DFT results

Q: What does r²SCAN shifted to the HSE06 gap give for CeBa2PoO6 [R-3]?
A: The n_⊥c (λ = 589 nm) is 2.34 and the index of refraction along c at a wavelength of 589 nm is 2.31.

Q: What does r²SCAN+U shifted to the HSE06 gap give for CaCo2O4 [Pnma]?
A: The refractive index for 589 nm light polarised parallel to the a-axis is 2.41, the real part of the refractive index for E ∥ b at 589 nm is 2.47 and the index of refraction along c at a wavelength of 589 nm is 2.43.

Q: What does r²SCAN+U shifted to the HSE06 gap give for NiLa2Ba2Te2O12 [R-3]?
A: The n_⊥c (λ = 589 nm) is 2.05 and the index of refraction along c at a wavelength of 589 nm is 2.00.

Q: What does r²SCAN shifted to the HSE06 gap give for Ag2CsAsO4 [I-42m]?
A: The n_⊥c (λ = 589 nm) is 1.95 and the index of refraction along c at a wavelength of 589 nm is 1.91.

Task: estimate the r²SCAN+U shifted to the HSE06 gap result for BaNiF5 [P212121].
Answer: refractive index for 589 nm light polarised parallel to the a-axis 1.73, real part of the refractive index for E ∥ b at 589 nm 1.68 and index of refraction along c at a wavelength of 589 nm 1.74

Task: estimate the r²SCAN+rVV10 shifted to the HSE06 gap result for TlAuI3 [C2/m].
Answer: real part of the refractive index for E ∥ b at 589 nm 2.08, n (λ = 589 nm, E at 6° to c) 2.19 and n(589 nm) nearly ⊥ bc 2.58

Q: What does r²SCAN shifted to the HSE06 gap + spin-orbit coupling give for Bi2CaF8 [C2/m]?
A: The n(589 nm) nearly ⊥ ab is 1.78, the index of refraction at 9° to the a-axis for a wavelength of 589 nm is 1.81 and the real part of the refractive index for E ∥ b at 589 nm is 1.83.

Task: estimate the r²SCAN+rVV10 shifted to the HSE06 gap result for RuCs2Br2F4 [Fmmm].
Answer: refractive index for 589 nm light polarised parallel to the a-axis 2.12, real part of the refractive index for E ∥ b at 589 nm 1.74 and index of refraction along c at a wavelength of 589 nm 1.70

Task: estimate the r²SCAN shifted to the HSE06 gap result for BaGa4O7 [C2/c].
Answer: index of refraction at 23° to the a-axis for a wavelength of 589 nm 1.74, real part of the refractive index for E ∥ b at 589 nm 1.75 and n (λ = 589 nm, E at 37° to c) 1.76

Task: estimate the r²SCAN+U shifted to the HSE06 gap result for Rb3CdNi2F9 [P-3m1].
Answer: n_⊥c (λ = 589 nm) 1.55 and index of refraction along c at a wavelength of 589 nm 1.56

Q: What does r²SCAN shifted to the HSE06 gap give for Rb2ZnGe2O6 [C2221]?
A: The refractive index for 589 nm light polarised parallel to the a-axis is 1.69, the real part of the refractive index for E ∥ b at 589 nm is 1.70 and the index of refraction along c at a wavelength of 589 nm is 1.68.

Task: estimate the r²SCAN+U shifted to the HSE06 gap result for VCrO3 [P1].
Answer: index of refraction at 9° to the a-axis for a wavelength of 589 nm 2.40, refractive index at 589 nm nearly normal to the ac plane 2.44 and n (λ = 589 nm, E at 4° to c) 2.49

Task: estimate the r²SCAN+U+rVV10 shifted to the HSE06 gap result for InSnVCl6 [P312].
Answer: n_⊥c (λ = 589 nm) 1.59 and index of refraction along c at a wavelength of 589 nm 2.11

Q: What does r²SCAN shifted to the HSE06 gap give for MgZn3W4O16 [P2]?
A: The real part of the refractive index for E ∥ b at 589 nm is 2.17, the n (λ = 589 nm, E at 9° to c) is 2.27 and the n(589 nm) nearly ⊥ bc is 2.31.

Q: What does r²SCAN shifted to the HSE06 gap give for PaNa2S3 [C2/m]?
A: The refractive index at 589 nm normal to the ab plane is 2.17, the real part of the refractive index for E ∥ b at 589 nm is 2.30 and the refractive index for 589 nm light polarised parallel to the a-axis is 2.30.

Task: estimate the r²SCAN shifted to the HSE06 gap result for Al3Ca6Si8N18 [P1].
Answer: real part of the refractive index at 589 nm with the electric field 40° off the b axis 1.87, n (λ = 589 nm, E at 23° to c) 2.06 and index of refraction at 27° to the a-axis for a wavelength of 589 nm 2.15

Q: What does r²SCAN shifted to the HSE06 gap give for AlLa4LiO8 [Cmmm]?
A: The refractive index for 589 nm light polarised parallel to the a-axis is 2.07, the real part of the refractive index for E ∥ b at 589 nm is 2.15 and the index of refraction along c at a wavelength of 589 nm is 2.07.

Task: estimate the r²SCAN shifted to the HSE06 gap + spin-orbit coupling result for CuLi4At5 [R3m].
Answer: n_⊥c (λ = 589 nm) 2.31 and index of refraction along c at a wavelength of 589 nm 2.09

Q: What does r²SCAN+rVV10 shifted to the HSE06 gap give for OsKH2Br8 [P-1]?
A: The index of refraction at 24° to the a-axis for a wavelength of 589 nm is 2.32, the real part of the refractive index at 589 nm with the electric field 36° off the b axis is 2.26 and the n(589 nm) nearly ⊥ ab is 2.47.

Q: What does r²SCAN+rVV10 shifted to the HSE06 gap give for PdRb4As2S8 [P-1]?
A: The index of refraction at 39° to the a-axis for a wavelength of 589 nm is 2.10, the n (λ = 589 nm, E at 47° to c) is 2.12 and the n (λ = 589 nm, E at 43° to c) is 2.35.

Q: What does r²SCAN+U+rVV10 shifted to the HSE06 gap give for Mn2RbBr6 [C2/m]?
A: The n (λ = 589 nm, E at 49° to c) is 1.69, the refractive index at 589 nm nearly normal to the ac plane is 1.80 and the index of refraction at 23° to the a-axis for a wavelength of 589 nm is 2.29.

Task: estimate the r²SCAN shifted to the HSE06 gap result for LiAsTeO6 [P-31c].
Answer: n_⊥c (λ = 589 nm) 1.90 and index of refraction along c at a wavelength of 589 nm 1.80

Q: What does r²SCAN+rVV10 shifted to the HSE06 gap give for C14H12O5S [P-1]?
A: The real part of the refractive index at 589 nm with the electric field 49° off the b axis is 1.55, the index of refraction at 37° to the a-axis for a wavelength of 589 nm is 1.86 and the n (λ = 589 nm, E at 12° to c) is 2.06.

As measured, HgCl (I4/mmm) has a refractive index of 1.9908 (tetragonal, single crystal, at 535 nm, in the basal plane) and a refractive index of 2.66 (calomel, single crystal, at 589 nm, along c).
Task: estimate the r²SCAN+rVV10 shifted to the HSE06 gap result for HgCl [I4/mmm].
Answer: n_⊥c (λ = 589 nm) 2.11 and index of refraction along c at a wavelength of 589 nm 2.75